Simulation summary

formula & space group & case & method & result \\
\hline
tetragonal FeSnAl & #107 & - & PET-OMat-S (machine-learned potential) & B$_0$ 100 GPa \\
orthorhombic V$_2$Cu & #69 & ε$_{biax}$ = +0.8% in the (001) plane & WC & density of electronic states g(E) within roughly 0.2 eV on either side of the Fermi level 0.823 states/eV per atom; Fermi-surface average of v$_F$ 3.324 10⁵ m/s; energy difference ΔE with respect to the unstrained lattice 1.628 meV per atom; mean in-plane stress σ$_∥$ (positive = tensile) 2.245 GPa \\
trigonal In$_2$Al$_4$As$_3$Bi$_3$ & #156 & - & vdW-DF2 & volume per atom 32.7 Å³ per atom \\
rhombohedral MnNbO$_3$ & #167 & spin-paired calculation & r²SCAN & volume per atom 11.3 Å³ per atom \\
Sr2AsBr & #166 & - & r²SCAN & single-crystal elastic constant C13 17.66 GPa; single-crystal elastic constant C33 43.04 GPa; single-crystal elastic constant C44 17.83 GPa; Poisson's ratio (Voigt–Reuss–Hill average) 0.239; aggregate compressional wave velocity V$_P$ 3.680 km s⁻¹; S-wave velocity of the polycrystalline material 2.155 km s⁻¹ \\
tetragonal HfPdFeGa & #119 & - & AM05 & density of electronic states g(E) within roughly 0.4 eV on either side of the Fermi level 0.642 states/eV per atom; highest spin magnetic moment among all atomic sites 1.369 μ_B \\
tetragonal Au$_4$CuBi$_4$ & #121 & - & MACE-MPA-0 (machine-learned potential) & single-crystal elastic constant C44 3.74 GPa; Poisson's ratio (Voigt–Reuss–Hill average) 0.430; aggregate compressional wave velocity V$_P$ 2.543 km s⁻¹; S-wave velocity of the polycrystalline material 0.893 km s⁻¹; elastic-constant Debye temperature T$_D$ 103.4 K \\
trigonal NaLiZnS$_2$ & #156 & +1.5% (0001) biaxial strain, out-of-plane dimension fixed & GGA-PBEsol & electron effective mass 0.20 m0 \\